Relaxed structures from a DFT study of interstitial O in a stack of amorphous HfO2 between Ru(0001) electrodes

They can include metastable forms and reference structures, such as a clean host or a free molecule. Learned potentials proposed many of the starting structures, and made any amorphous part.

A periodic cell (Hf43O87Ru75), relaxed in r2SCAN:
205
Lattice="9.7515 0 0 0.3751 9.7442 0 0.8912 0.2495 27.3937" pbc="T T T"
Ru 9.498 0.27 0.037
Ru 7.596 2.228 0.036
Ru 5.779 4.117 0.002
Ru 8.333 4.75 0.047
Ru 9.104 7.346 0.017
Ru 1.96 8.079 0.007
Ru 2.34 0.915 0.053
Ru 0.432 2.776 0.113
Ru 3.861 0.433 2.049
Ru 6.472 1.085 2.028
Ru 4.602 3.046 2.027
Ru 2.731 5.018 1.985
Ru 5.345 5.67 1.995
Ru 7.967 6.288 2.035
Ru 0.855 6.93 2.028
Ru 3.492 7.59 2.005
Ru 6.115 8.243 1.993
Ru 9.104 1.728 2.123
Ru 1.978 2.388 2.144
Ru 7.236 3.675 2.111
Ru 9.866 4.352 2.107
Ru 8.719 8.881 2.054
Ru 1.612 9.537 2.064
Ru 9.474 0.207 4.222
Ru 2.372 0.859 4.209
Ru 4.995 1.515 4.18
Ru 7.605 2.146 4.207
Ru 0.479 2.822 4.214
Ru 3.109 3.519 4.176
Ru 5.724 4.16 4.159
Ru 8.367 4.788 4.198
Ru 1.262 5.441 4.197
Ru 3.862 6.076 4.177
Ru 6.479 6.731 4.184
Ru 9.117 7.377 4.202
Ru 1.991 8.017 4.204
Ru 4.621 8.669 4.19
Ru 7.228 9.314 4.193
Ru 3.854 0.415 6.347
Ru 1.994 2.383 6.302
Ru 4.613 3.049 6.277
Ru 7.211 3.671 6.293
Ru 9.861 4.338 6.327
Ru 2.742 4.997 6.341
Ru 7.993 6.261 6.334
Ru 3.49 7.583 6.329
Ru 6.486 1.08 6.352
Ru 9.111 1.726 6.358
Ru 5.366 5.639 6.357
Ru 0.858 6.94 6.367
Ru 6.09 8.234 6.358
Ru 8.719 8.879 6.38
Ru 1.596 9.533 6.351
Ru 3.165 3.472 8.307
Ru 2.36 0.883 8.44
Ru 4.999 1.599 8.361
Ru 7.552 2.194 8.376
Ru 0.57 2.806 8.359
Ru 5.725 4.108 8.366
Ru 8.359 4.686 8.355
Ru 6.542 6.731 8.425
Ru 9.094 7.316 8.403
Ru 1.998 8.052 8.376
Ru 4.563 8.67 8.436
Ru 7.148 9.377 8.434
Ru 9.464 0.158 8.492
Ru 1.245 5.419 8.454
Ru 3.87 6.044 8.503
O 1.707 2.072 10.128
O 8.808 3.432 10.271
O 7.677 6.974 10.331
O 6.517 0.19 10.497
O 1.305 5.22 10.61
O 9.243 0.137 10.782
O 3.759 5.814 10.786
Hf 2.171 7.208 10.917
Hf 8.958 5.413 10.987
Hf 5.736 6.175 11.112
Hf 4.899 9.844 11.13
Hf 2.849 3.715 11.151
Hf 9.76 2.002 11.27
Hf 8.166 8.662 11.505
O 4.14 2.046 11.566
O 9.946 7.304 11.646
O 7.049 4.792 11.699
O 3.023 8.973 11.665
O 5.876 8.076 11.814
O 1.297 3.191 12.297
O 3.624 4.112 12.969
O 9.286 4.895 12.967
O 2.319 6.924 13.066
O 5.396 6.033 13.188
O 7.981 6.987 13.158
O 4.522 0.147 13.323
O 9.243 1.783 13.301
O 7.714 9.396 13.359
O 6.542 1.983 13.662
Hf 4.388 2.241 13.711
Hf 10.116 6.671 13.745
Hf 7.371 4.947 13.784
Hf 2.846 9.185 13.767
O 2.349 1.516 13.876
Hf 6.18 7.963 13.911
O 6.145 3.313 14.15
Hf 0.904 2.926 14.342
Hf 3.627 5.804 14.298
O 0.832 8.675 14.328
O 1.522 5.017 14.591
O 4.24 7.866 14.632
Hf 8.16 0.857 14.773
O 6.75 6.248 15.222
O 8.624 3.948 15.262
O 4.217 4.368 15.458
O 4.363 1.628 15.717
O 9.547 6.668 15.77
O 6.423 8.752 15.839
O 9.834 1.584 15.903
O 2.695 9.506 15.867
O 2.541 6.829 16.214
O 7.221 1.7 16.309
O 1.928 3.133 16.256
O 8.815 9.06 16.383
Hf 1.088 8.419 16.467
Hf 4.644 9.486 16.511
Hf 1.345 5.156 16.675
Hf 7.652 7.187 16.729
Hf 4.033 3.2 17.012
Hf 7.94 3.488 17.101
O 5.258 6.606 17.685
Hf 0.968 1.969 17.784
O 5.917 3.655 17.767
O 7.829 5.468 17.845
Hf 7.465 0.362 17.947
O 9.912 3.981 17.916
O 3.029 4.816 17.89
O 5.483 0.706 17.997
O 0.929 6.695 18.088
O 1.014 9.668 18.148
O 3.844 8.846 18.203
O 2.975 1.841 18.278
Hf 3.291 6.867 18.368
O 8.519 2.036 18.493
O 7.501 8.183 18.493
Hf 5.985 5.312 18.989
Hf 4.304 0.819 19.656
Hf 9.597 5.597 19.71
O 2.393 7.622 20.046
O 4.267 6.107 20.052
O 8.615 9.822 20.062
O 7.336 6.226 20.229
Hf 1.011 9.08 20.206
O 8.438 4.015 20.348
O 1.528 4.877 20.332
O 10.395 1.621 20.427
O 5.528 8.799 20.422
O 9.498 7.506 20.476
O 6.142 1.503 20.616
O 5.604 4.151 20.661
Hf 7.457 8.188 20.703
Hf 8.335 2.066 20.801
O 3.183 9.77 20.797
O 3.594 2.511 20.879
Hf 3.218 4.599 21.293
Hf 3.995 7.817 21.383
Hf 7.03 5.08 21.963
Hf 2.005 1.484 22.074
Hf 5.319 2.468 22.214
O 5.876 6.882 22.187
O 1.222 9.324 22.226
O 7.309 3.083 22.444
O 2.938 6.279 22.428
O 8.891 5.709 22.478
O 8.854 1.316 22.743
O 2.006 3.478 22.709
O 7.706 8.618 22.748
O 4.731 4.273 22.938
O 3.977 1.185 22.989
O 4.069 8.37 23.375
Hf 9.432 9.142 23.576
O 6.947 5.353 24.085
O 10.372 7.434 24.106
Hf 6.169 7.483 24.127
O 1.715 1.302 24.159
Hf 2.643 6.93 24.307
Hf 7.985 2.258 24.351
O 5.984 2.378 24.406
Hf 9.121 5.814 24.418
O 9.355 3.708 24.485
Hf 3.549 0.268 24.743
Hf 1.643 3.278 24.717
Hf 5.322 4.305 24.934
O 4.594 6.312 25.044
O 1.615 5.349 25.073
O 8.467 0.461 25.189
O 7.927 7.378 25.186
O 3.562 3.457 25.309
O 5.686 9.113 25.253
O 2.626 8.616 25.408
Ru 2.037 5.629 27.32
Ru 4.731 6.314 27.278
Ru 7.451 6.98 27.276
Ru 5.523 8.969 27.329
Ru 8.176 9.636 27.321
Ru 5.886 1.825 27.354
Ru 3.91 3.684 27.381

A periodic cell (Hf43O87Ru75), relaxed in r2SCAN:
205
Lattice="9.7515 0 0 0.3751 9.7442 0 0.8912 0.2495 27.3937" pbc="T T T"
Ru 9.485 0.293 0.028
Ru 2.335 0.924 0.048
Ru 7.585 2.248 0.03
Ru 5.778 4.131 0.004
Ru 8.324 4.765 0.042
Ru 9.09 7.356 0.013
Ru 0.421 2.796 0.11
Ru 3.849 0.453 2.038
Ru 6.465 1.109 2.021
Ru 4.589 3.066 2.022
Ru 2.726 5.036 1.981
Ru 5.332 5.688 1.994
Ru 7.955 6.304 2.029
Ru 0.846 6.951 2.024
Ru 3.48 7.606 1.999
Ru 6.106 8.259 1.985
Ru 8.708 8.899 2.046
Ru 9.089 1.75 2.12
Ru 1.967 2.411 2.127
Ru 7.227 3.694 2.122
Ru 9.85 4.37 2.107
Ru 1.6 9.555 2.059
Ru 9.458 0.231 4.201
Ru 2.355 0.887 4.185
Ru 4.982 1.535 4.165
Ru 7.59 2.169 4.208
Ru 0.468 2.842 4.208
Ru 3.095 3.536 4.178
Ru 5.704 4.172 4.161
Ru 8.354 4.803 4.198
Ru 1.254 5.464 4.174
Ru 3.846 6.094 4.182
Ru 6.464 6.75 4.178
Ru 9.104 7.403 4.191
Ru 1.979 8.036 4.195
Ru 4.604 8.687 4.177
Ru 7.214 9.333 4.173
Ru 3.818 0.441 6.326
Ru 6.466 1.093 6.336
Ru 1.977 2.386 6.281
Ru 4.596 3.075 6.314
Ru 7.18 3.697 6.3
Ru 9.866 4.362 6.313
Ru 7.969 6.299 6.298
Ru 0.836 6.963 6.34
Ru 6.086 8.249 6.342
Ru 9.102 1.752 6.375
Ru 2.731 5.01 6.368
Ru 5.344 5.656 6.36
Ru 3.478 7.604 6.351
Ru 8.708 8.907 6.365
Ru 1.578 9.561 6.352
Ru 4.991 1.576 8.343
Ru 8.36 4.679 8.324
Ru 2.355 0.846 8.422
Ru 7.502 2.214 8.37
Ru 0.485 2.878 8.414
Ru 3.13 3.477 8.364
Ru 5.698 4.124 8.368
Ru 1.242 5.493 8.429
Ru 6.521 6.74 8.417
Ru 9.056 7.353 8.391
Ru 1.988 8.078 8.363
Ru 4.551 8.678 8.389
Ru 7.158 9.375 8.394
Ru 9.449 0.176 8.497
Ru 3.84 6.084 8.504
O 2.027 2.411 9.786
O 9.101 3.686 10.052
O 7.731 7.027 10.266
O 6.474 0.095 10.397
O 1.292 5.355 10.594
O 9.247 0.148 10.757
O 3.703 5.952 10.834
Hf 8.977 5.486 11.01
Hf 2.13 7.376 11.002
Hf 5.67 6.311 11.098
Hf 2.711 3.869 11.211
Hf 9.316 2.043 11.349
O 7.416 2.341 11.382
Hf 8.183 8.632 11.503
O 4.211 2.469 11.691
O 7.033 4.981 11.675
O 9.91 7.327 11.671
O 2.635 9.122 11.765
Hf 5.851 1.311 11.909
O 5.955 8.089 11.875
O 1.076 3.177 12.185
O 9.121 4.998 13.03
O 3.258 4.336 13.092
O 5.31 6.013 13.212
O 2.228 6.985 13.181
O 7.48 9.809 13.186
O 8.105 7.408 13.296
O 9.142 1.767 13.421
O 4.486 0.495 13.452
O 6.1 2.948 13.623
Hf 7.121 4.686 13.733
Hf 2.942 9.454 13.674
Hf 10.019 6.743 13.835
O 2.217 1.707 13.931
Hf 6.179 7.923 13.895
Hf 4.115 2.645 13.954
Hf 0.727 3.037 14.34
Hf 3.528 5.947 14.391
O 10.363 8.814 14.447
O 4.253 7.988 14.608
O 1.383 5.063 14.68
Hf 8.345 0.569 14.861
O 6.788 6.186 15.132
O 8.473 3.893 15.23
O 4.256 4.281 15.369
O 4.298 1.691 15.814
O 6.49 8.744 15.799
O 2.674 9.538 15.833
O 9.542 6.664 15.883
O 9.81 1.645 15.97
O 7.256 1.559 16.235
O 2.575 6.82 16.198
O 1.904 3.185 16.297
Hf 4.648 9.5 16.431
Hf 1.147 8.423 16.538
O 8.863 8.987 16.551
Hf 1.292 5.181 16.74
Hf 7.603 7.119 16.733
Hf 3.988 3.229 17.088
Hf 7.918 3.393 17.078
O 5.296 6.562 17.637
Hf 0.964 1.986 17.831
O 5.915 3.594 17.759
O 7.799 5.397 17.809
O 3.048 4.854 17.892
Hf 7.431 0.309 17.987
O 5.465 0.674 17.986
O 9.88 3.984 17.958
O 1.018 6.723 18.146
O 3.838 8.827 18.115
O 1.089 9.682 18.192
O 2.975 1.888 18.341
Hf 3.322 6.878 18.393
O 8.503 1.988 18.498
O 7.458 8.125 18.518
Hf 6.012 5.28 18.97
Hf 4.325 0.821 19.664
Hf 9.631 5.549 19.813
O 4.318 6.118 20.046
O 2.432 7.62 20.079
O 8.618 9.781 20.072
O 7.354 6.176 20.223
Hf 1.026 9.062 20.226
O 10.4 1.617 20.438
O 8.446 3.972 20.362
O 1.584 4.84 20.351
O 5.539 8.795 20.414
O 9.515 7.485 20.502
O 6.154 1.487 20.621
O 5.597 4.129 20.645
Hf 7.46 8.134 20.711
Hf 8.341 2.027 20.818
O 3.205 9.772 20.796
O 3.628 2.491 20.908
Hf 3.296 4.585 21.305
Hf 4.025 7.818 21.4
Hf 7.023 5.042 21.96
Hf 2.028 1.484 22.081
Hf 5.343 2.43 22.245
O 5.916 6.886 22.174
O 1.248 9.328 22.234
O 8.915 5.656 22.418
O 2.997 6.254 22.435
O 7.325 3.053 22.455
O 2.064 3.475 22.722
O 8.857 1.282 22.756
O 7.718 8.606 22.756
O 4.812 4.266 22.93
O 3.998 1.162 23.014
O 4.087 8.355 23.383
Hf 9.451 9.116 23.585
O 10.408 7.391 24.013
O 6.991 5.361 24.072
Hf 6.22 7.489 24.125
O 1.734 1.301 24.163
Hf 2.676 6.903 24.311
Hf 8.017 2.236 24.376
O 6.015 2.37 24.433
Hf 9.159 5.793 24.373
O 9.388 3.691 24.455
Hf 1.676 3.271 24.732
Hf 3.545 0.241 24.759
Hf 5.378 4.312 24.954
O 4.634 6.31 25.04
O 1.608 5.347 25.072
O 8.497 0.431 25.201
O 7.99 7.379 25.165
O 5.704 9.106 25.249
O 3.594 3.52 25.295
O 2.599 8.599 25.392
Ru 5.875 1.84 27.344
Ru 2.03 5.645 27.313
Ru 4.725 6.334 27.273
Ru 7.446 6.993 27.276
Ru 5.516 8.984 27.325
Ru 8.169 9.653 27.314
Ru 3.893 3.698 27.374
Ru 2.84 8.341 27.391

A periodic cell (Hf43O86Ru75), relaxed in r2SCAN:
204
Lattice="9.7515 0 0 0.3751 9.7442 0 0.8912 0.2495 27.3937" pbc="T T T"
Ru 9.274 0.286 0.008
Ru 2.158 0.927 0.04
Ru 5.602 4.126 0.048
Ru 8.146 4.766 0.048
Ru 8.895 7.347 0.026
Ru 7.403 2.25 0.056
Ru 0.245 2.793 0.102
Ru 3.649 0.453 2.047
Ru 2.533 5.03 1.99
Ru 5.136 5.685 2.024
Ru 0.659 6.95 2.019
Ru 3.278 7.603 2.001
Ru 5.913 8.259 2.014
Ru 6.272 1.111 2.052
Ru 8.899 1.75 2.123
Ru 1.772 2.415 2.126
Ru 4.393 3.062 2.05
Ru 9.658 4.371 2.109
Ru 7.769 6.299 2.052
Ru 8.524 8.906 2.063
Ru 1.399 9.554 2.053
Ru 7.035 3.693 2.163
Ru 9.26 0.232 4.223
Ru 2.149 0.886 4.204
Ru 4.774 1.539 4.195
Ru 7.392 2.162 4.225
Ru 0.254 2.853 4.217
Ru 2.885 3.535 4.204
Ru 5.495 4.163 4.195
Ru 8.159 4.811 4.209
Ru 1.039 5.459 4.205
Ru 3.627 6.09 4.191
Ru 6.259 6.752 4.189
Ru 8.913 7.408 4.211
Ru 1.774 8.037 4.208
Ru 4.391 8.692 4.176
Ru 7.026 9.338 4.196
Ru 3.616 0.452 6.335
Ru 1.736 2.41 6.311
Ru 4.366 3.064 6.336
Ru 6.995 3.698 6.327
Ru 5.13 5.665 6.336
Ru 7.753 6.316 6.299
Ru 5.876 8.279 6.301
Ru 6.25 1.107 6.372
Ru 8.891 1.745 6.366
Ru 9.646 4.369 6.364
Ru 2.514 5.014 6.405
Ru 0.623 6.961 6.372
Ru 3.264 7.603 6.363
Ru 8.505 8.901 6.407
Ru 1.386 9.56 6.362
Ru 8.055 4.82 8.329
Ru 6.224 6.754 8.34
Ru 2.157 0.931 8.421
Ru 4.774 1.586 8.375
Ru 7.338 2.213 8.397
Ru 9.909 2.842 8.419
Ru 2.869 3.439 8.403
Ru 5.52 4.138 8.376
Ru 1.789 8.076 8.387
Ru 4.355 8.687 8.394
Ru 6.959 9.37 8.44
Ru 9.276 0.209 8.474
Ru 1.035 5.502 8.482
Ru 3.68 6.091 8.519
Ru 8.797 7.321 8.479
O 2.178 2.337 10.178
O 6.545 0.255 10.407
O 9.125 2.865 10.391
O 8.15 6.729 10.513
O 9.185 0.245 10.594
O 1.284 5.563 10.652
O 3.828 6.05 10.821
Hf 5.958 6.156 10.99
Hf 2.164 7.514 10.994
Hf 9.144 4.779 11.05
Hf 2.83 4.085 11.191
Hf 0.72 1.525 11.432
Hf 8.321 8.621 11.443
O 7.067 4.585 11.623
O 4.355 2.728 11.65
O 2.316 9.505 11.785
Hf 5.841 1.355 11.911
O 10.113 7.665 11.876
O 6.346 7.921 11.878
O 1.002 3.549 12.214
O 7.207 0.32 13.003
O 8.943 5.408 13.031
O 4.498 0.554 13.142
O 3.321 4.437 13.103
O 2.523 7.186 13.127
O 5.495 5.992 13.188
O 9.476 1.578 13.279
O 6.206 2.828 13.468
O 2.307 1.769 13.685
Hf 7.154 4.609 13.725
Hf 2.991 9.424 13.725
Hf 10.195 6.875 13.798
O 8.453 8.045 13.765
Hf 4.179 2.718 13.875
Hf 6.384 7.819 13.916
Hf 0.812 3.053 14.354
Hf 3.702 6.01 14.368
O 0.998 8.847 14.482
O 1.46 5.134 14.616
O 4.479 8.119 14.566
Hf 8.513 0.386 14.656
O 8.567 3.78 15.05
O 6.997 6.197 15.065
O 4.569 4.322 15.263
O 4.497 1.707 15.685
O 9.996 1.604 15.842
O 6.653 8.713 15.829
O 2.888 9.69 15.837
O 9.727 6.672 15.894
O 7.462 1.477 16.096
O 2.16 3.205 16.078
O 2.815 6.849 16.056
Hf 4.85 9.54 16.431
O 9.09 8.966 16.495
Hf 1.377 8.469 16.577
Hf 1.422 5.264 16.699
Hf 7.832 7.109 16.703
Hf 4.174 3.264 16.991
Hf 8.057 3.342 16.981
Hf 1.166 1.988 17.599
O 10.015 3.863 17.617
O 5.439 6.522 17.64
O 6.06 3.549 17.737
O 7.898 5.343 17.686
O 3.181 4.86 17.8
Hf 7.609 0.301 17.858
O 5.633 0.679 17.973
O 1.363 6.914 17.992
O 3.968 8.832 18.078
O 3.166 1.92 18.24
O 1.249 9.762 18.199
O 8.609 1.983 18.425
Hf 3.487 6.876 18.39
O 7.629 8.108 18.476
Hf 6.21 5.26 18.931
Hf 4.428 0.815 19.633
O 4.431 6.103 20.043
O 8.729 9.794 19.999
O 2.528 7.621 20.085
Hf 1.15 9.105 20.231
O 8.486 3.952 20.274
O 1.73 4.773 20.319
O 7.449 6.203 20.297
O 5.602 8.759 20.39
O 10.443 1.619 20.568
O 5.68 4.118 20.615
Hf 9.708 5.518 20.559
O 9.621 7.546 20.609
Hf 7.553 8.208 20.645
O 6.226 1.425 20.663
Hf 8.399 2.013 20.791
O 3.283 9.794 20.763
O 3.738 2.465 20.921
Hf 3.445 4.566 21.275
Hf 4.084 7.805 21.415
Hf 6.946 5.042 21.996
Hf 2.129 1.497 22.091
O 5.867 6.842 22.238
Hf 5.426 2.367 22.287
O 1.351 9.323 22.266
O 7.397 3.067 22.445
O 9.011 5.487 22.432
O 3.03 6.218 22.411
O 8.765 1.178 22.72
O 2.159 3.478 22.731
O 7.77 8.491 22.747
O 4.932 4.249 22.908
O 4.066 1.129 23.066
O 4.081 8.333 23.398
Hf 9.516 9.071 23.563
O 10.378 7.277 23.927
O 7.04 5.382 24.089
O 1.758 1.311 24.152
Hf 6.229 7.491 24.157
Hf 2.679 6.86 24.288
Hf 8.078 2.186 24.377
O 6.081 2.371 24.432
O 9.42 3.654 24.433
Hf 9.164 5.766 24.552
Hf 1.708 3.265 24.74
Hf 3.866 9.937 24.784
Hf 5.419 4.302 24.99
O 4.624 6.283 25.031
O 1.595 5.336 25.106
O 8.643 0.393 25.203
O 3.619 3.55 25.276
O 7.99 7.379 25.253
O 2.5 8.559 25.343
O 5.676 9.101 25.271
Ru 1.856 5.638 27.317
Ru 4.563 6.335 27.284
Ru 7.252 6.982 27.327
Ru 5.348 8.972 27.344
Ru 5.695 1.83 27.376
Ru 3.746 3.696 27.375
Ru 2.66 8.338 27.374
Ru 7.985 9.639 27.357

A periodic cell (Hf43O87Ru75), relaxed in HSE06:
205
Lattice="9.7515 0 0 0.3751 9.7442 0 0.8912 0.2495 27.3937" pbc="T T T"
Ru 4.989 1.605 0.005
Ru 2.983 3.452 0.026
Ru 1.953 8.114 0.046
Ru 9.477 0.314 0.083
Ru 2.33 0.92 0.099
Ru 7.571 2.261 0.079
Ru 5.781 4.132 0.055
Ru 8.312 4.77 0.1
Ru 9.079 7.356 0.058
Ru 0.415 2.811 0.16
Ru 6.468 1.124 2.04
Ru 4.582 3.08 2.04
Ru 2.721 5.045 2
Ru 5.327 5.702 2.017
Ru 7.949 6.311 2.05
Ru 0.842 6.963 2.046
Ru 3.475 7.615 2.025
Ru 6.099 8.271 2.017
Ru 3.842 0.46 2.059
Ru 9.08 1.766 2.146
Ru 1.96 2.421 2.149
Ru 9.841 4.378 2.138
Ru 8.699 8.903 2.068
Ru 1.598 9.565 2.083
Ru 7.228 3.696 2.177
Ru 9.449 0.237 4.189
Ru 2.358 0.894 4.171
Ru 4.985 1.536 4.16
Ru 7.59 2.169 4.213
Ru 0.463 2.851 4.208
Ru 3.088 3.559 4.17
Ru 5.687 4.196 4.156
Ru 8.352 4.816 4.2
Ru 1.26 5.483 4.164
Ru 3.845 6.092 4.184
Ru 6.456 6.758 4.181
Ru 9.103 7.416 4.197
Ru 1.967 8.047 4.199
Ru 4.598 8.708 4.175
Ru 7.205 9.344 4.162
Ru 1.981 2.385 6.24
Ru 3.801 0.447 6.309
Ru 6.459 1.094 6.309
Ru 9.105 1.752 6.349
Ru 4.587 3.088 6.293
Ru 7.164 3.711 6.279
Ru 9.866 4.377 6.294
Ru 5.336 5.664 6.339
Ru 7.957 6.302 6.269
Ru 0.83 6.973 6.317
Ru 3.471 7.609 6.327
Ru 6.08 8.255 6.32
Ru 8.699 8.925 6.349
Ru 1.57 9.574 6.336
Ru 2.72 5.019 6.352
Ru 5 1.593 8.29
Ru 7.483 2.234 8.308
Ru 3.123 3.491 8.313
Ru 5.682 4.105 8.315
Ru 8.365 4.654 8.285
Ru 2.008 8.098 8.31
Ru 4.534 8.673 8.335
Ru 7.147 9.38 8.348
Ru 9.445 0.167 8.448
Ru 2.344 0.844 8.374
Ru 0.468 2.892 8.392
Ru 1.237 5.497 8.387
Ru 6.531 6.768 8.394
Ru 9.016 7.371 8.353
Ru 3.809 6.09 8.464
O 2.028 2.423 9.689
O 9.105 3.68 9.988
O 7.748 7.032 10.179
O 6.451 0.114 10.354
O 1.285 5.356 10.535
O 9.225 0.141 10.695
O 3.693 5.958 10.768
Hf 8.976 5.485 10.953
Hf 5.659 6.306 11.041
Hf 2.104 7.371 10.963
Hf 2.707 3.862 11.155
Hf 9.306 2.029 11.299
O 7.421 2.352 11.355
Hf 8.159 8.63 11.451
O 4.209 2.478 11.642
O 7.034 5.001 11.627
O 9.885 7.318 11.628
O 5.984 8.066 11.835
O 2.623 9.097 11.756
Hf 5.853 1.327 11.881
O 1.072 3.158 12.124
O 3.246 4.333 13.042
O 9.113 4.99 12.985
O 2.192 6.937 13.122
O 5.312 6.004 13.174
O 7.476 9.806 13.155
O 8.104 7.409 13.258
O 4.474 0.525 13.406
O 9.154 1.746 13.382
O 6.088 2.954 13.575
Hf 7.118 4.683 13.686
Hf 2.946 9.472 13.65
Hf 10 6.734 13.808
O 2.214 1.723 13.906
Hf 4.106 2.652 13.919
Hf 6.182 7.895 13.867
Hf 0.715 3.035 14.295
Hf 3.509 5.943 14.334
O 10.363 8.8 14.435
O 4.237 7.985 14.525
O 1.365 5.049 14.653
Hf 8.357 0.561 14.834
O 6.8 6.179 15.099
O 8.448 3.878 15.194
O 4.238 4.282 15.33
O 4.306 1.697 15.788
O 6.456 8.705 15.785
O 2.681 9.532 15.807
O 9.809 1.651 15.937
O 9.542 6.655 15.871
O 7.268 1.537 16.229
O 2.578 6.81 16.152
O 1.91 3.18 16.276
Hf 4.651 9.513 16.427
Hf 1.152 8.407 16.521
O 8.855 8.975 16.526
Hf 1.308 5.179 16.709
Hf 7.581 7.102 16.735
Hf 3.994 3.235 17.06
Hf 7.917 3.381 17.053
O 5.327 6.541 17.67
Hf 0.976 1.983 17.789
O 5.919 3.593 17.756
O 7.811 5.381 17.823
O 9.889 3.979 17.926
O 3.054 4.857 17.86
Hf 7.455 0.302 17.984
O 5.478 0.653 17.992
O 1.05 6.722 18.119
O 3.832 8.804 18.082
O 1.081 9.683 18.176
O 2.993 1.889 18.324
Hf 3.346 6.861 18.398
O 8.516 1.994 18.488
O 7.488 8.119 18.516
Hf 6.03 5.254 19.011
Hf 4.346 0.823 19.68
Hf 9.635 5.549 19.763
O 4.315 6.085 20.064
O 2.462 7.63 20.078
O 8.625 9.785 20.083
O 7.38 6.168 20.247
Hf 1.045 9.065 20.229
O 1.58 4.856 20.349
O 8.502 3.974 20.409
O 5.55 8.779 20.417
O 10.404 1.588 20.48
O 9.531 7.478 20.477
O 6.151 1.48 20.646
O 5.649 4.119 20.685
Hf 7.479 8.132 20.724
Hf 8.36 2.026 20.847
O 3.229 9.773 20.817
O 3.634 2.498 20.929
Hf 3.254 4.582 21.354
Hf 4.042 7.804 21.422
Hf 7.06 5.049 22.004
Hf 2.048 1.471 22.113
O 5.926 6.883 22.201
O 1.256 9.307 22.246
Hf 5.349 2.444 22.267
O 7.334 3.05 22.487
O 8.908 5.695 22.518
O 2.984 6.264 22.467
O 2.055 3.464 22.749
O 8.863 1.285 22.788
O 7.742 8.584 22.775
O 4.011 1.163 23.042
O 4.791 4.258 22.968
O 4.097 8.347 23.413
Hf 9.464 9.118 23.6
O 6.969 5.354 24.113
O 10.397 7.409 24.137
O 1.751 1.298 24.192
Hf 6.205 7.475 24.169
Hf 8.021 2.229 24.421
Hf 2.675 6.907 24.358
O 6.022 2.377 24.466
O 9.394 3.686 24.506
Hf 9.145 5.793 24.466
Hf 3.562 0.239 24.795
Hf 1.679 3.268 24.779
Hf 5.371 4.303 24.991
O 1.624 5.343 25.124
O 4.629 6.308 25.099
O 8.486 0.413 25.222
O 7.944 7.349 25.248
O 5.694 9.088 25.306
O 3.593 3.515 25.357
O 2.642 8.59 25.45
Ru 4.714 6.336 27.315
Ru 7.448 7.005 27.33
Ru 2.021 5.638 27.353
Ru 5.505 8.994 27.373
Ru 8.172 9.67 27.354
